{"compound": "HfRh2Pt", "space_group": "P4/mmm", "method": "r²SCAN", "absorption of a small sphere in water (400 to 700 nm) [μm²/μm³]": 9.0, "absorption of a small sphere in water (700 to 1350 nm) [μm²/μm³]": 4.9}
{"compound": "IrGe₂ (iridium germanide)", "space_group": "#140", "method": "r²SCAN", "states at the Fermi level per eV per atom of its element (Ir 5d)": 0.35, "states at the Fermi level per eV per atom of its element (Ge 4s)": 0.054, "states at the Fermi level per eV per atom of its element (Ge 4p)": 0.19}